Computed values

* a-In–Ga–Zn–O with cation ratio In:Ga:Zn = 5:1:6, O atom (neighbours In at 2.09 Å (which has 5 O), In at 2.18 Å (6 O), In at 2.21 Å (5 O), Zn at 2.25 Å (4 O)), defect-free quenched model 3 in its rearranged, lower-energy state, convolved with a 1 eV broadening function, energy axis calibrated on the observed ZnO peak: LAK with a full core hole on r2SCAN geometries (remark: not checked against measurements; a learned potential made the glass) O K-edge absorption cross section at the 1st of 3 peaks 1.13 Mb, O K-edge XAS intensity at the top of peak 2 of 3 (as a cross section) 0.65 Mb, peak absorption cross section σ_peak at the oxygen K edge (3rd peak out of 3) 0.37 Mb
* low-density amorphous structure of InGaZnO4 at 4.75 grams per cubic centimetre, O atom (neighbours Ga at 1.88 Å (which has 4 O), Ga at 2.03 Å (5 O), In at 2.22 Å (5 O), In at 2.27 Å (5 O)), pristine structure from quench run 3, 1 eV line broadening, absolute energy scale set by the measured peak of ZnO: r2SCAN with a full core hole (remark: not checked against measurements; a learned potential made the glass) O K-edge absorption cross section at the 1st of 5 peaks 0.96 Mb, O K-edge XAS intensity at the top of peak 2 of 5 (as a cross section) 0.94 Mb, peak absorption cross section σ_peak at the oxygen K edge (3rd peak out of 5) 0.79 Mb, oxygen K-edge X-ray absorption cross section at peak 4 of 5 0.69 Mb, oxygen K-edge X-ray absorption cross section at peak 5 of 5 0.45 Mb
* amorphous In2O3, O atom (neighbours In at 2.08 Å (which has 5 O), In at 2.11 Å (5 O), In at 2.19 Å (6 O)), defect-free, quenched sample 2, 1 eV broadening, energy scale calibrated to ZnO's measured peak: r2SCAN with a full core hole (remark: not checked against measurements; a learned potential made the glass) O K-edge absorption cross section at the 1st of 5 peaks 0.92 Mb, O K-edge XAS intensity at the top of peak 2 of 5 (as a cross section) 0.70 Mb, peak absorption cross section σ_peak at the oxygen K edge (3rd peak out of 5) 0.61 Mb, oxygen K-edge X-ray absorption cross section at peak 4 of 5 0.40 Mb, oxygen K-edge X-ray absorption cross section at peak 5 of 5 0.42 Mb
* a-In–Ga–Zn–O with cation ratio In:Ga:Zn = 4:1:1, O atom (neighbours In at 2.04 Å (which has 5 O), In at 2.08 Å (5 O), In at 2.11 Å (5 O)), pristine structure from quench run 2, 1 eV line broadening, absolute energy scale set by the measured peak of ZnO: r2SCAN with a full core hole (remark: not checked against measurements; a learned potential made the glass) O K-edge absorption cross section at the 1st of 4 peaks 0.85 Mb, O K-edge XAS intensity at the top of peak 2 of 4 (as a cross section) 0.86 Mb, peak absorption cross section σ_peak at the oxygen K edge (3rd peak out of 4) 0.45 Mb, oxygen K-edge X-ray absorption cross section at peak 4 of 4 0.43 Mb